[PBEsol] NiAlSi [F-43m]: logarithmically averaged phonon energy ħω_log = 26.6 meV, London penetration depth λL in the clean limit = 31 nm, ξ0 (clean limit) = 7596 nm, twice the first moment of the Eliashberg function α²F(ω) = 350 meV²